{"formula": "rhombohedral Ge2SiC", "sg": "R-3m", "case": "P = 1 GPa", "xc": "r²SCAN+rVV10", "volume per atom [A^3/atom]": 18}